Computed values

AlBiPAs [P-4m2, #115] / PET-MAD-S 1.6 (machine-learned potential) / mean atomic volume 27.4 A^3/atom
ordered CdS0.25Se0.75 [Pm, #6], -0.8% (001) biaxial strain / r²SCAN / softest optical mode frequency at q = 0 (negative if unstable) 32.75 cm^-1
HgZnZr2Sc8 [I4/mmm, #139] / MACE-MPA-0 (machine-learned potential) / softest optical mode frequency at q = 0 (negative if unstable) 56.38 cm^-1
Al2BeTe4 [I-4, #82] / r²SCAN (remark: doubtful) / average electron effective mass 1.12 m_0
GaIn3N4 [R-3m] / HSE / calculated minimum direct band gap 1.400 eV
CoTiSi [P4/nmm, #129], P = 5 GPa / HSE / softest optical mode frequency at q = 0 (negative if unstable) 183.1 cm^-1
In4Sb3Bi [P-43m, #215], +4.5% biaxial strain in (001), no Poisson relaxation / r²SCAN / softest optical mode frequency at q = 0 (negative if unstable) 39.11 cm^-1
RhKF6 [R-3, #148] / r²SCAN (remark: doubtful: two programs disagree under PBEsol) / mean atomic volume 16.3 A^3/atom